{"formula": "trigonal Ge7Si", "sg": "P3m1, no. 156", "case": "P on the Si site, site fraction 1/4", "xc": "HSEsol", "remark": "doubtful", "net spin moment of the cell [μB]": 0.000, "largest spin moment on one atom [μB]": 0.000}
{"formula": "orthorhombic PtTiSi", "sg": "Pnma, no. 62", "case": "As on the Si site, x_As = 25%", "xc": "PBEsol", "remark": "doubtful", "net spin moment of the cell [μB]": 0.199, "largest spin moment on one atom [μB]": 0.040}